First-principles data

1. CuAgAl2Te4 (space group #82): mBEEF ΔH_mix relative to AgAlTe2 (I-42d) and CuAlTe2 (I-42d) 6.595 meV atom⁻¹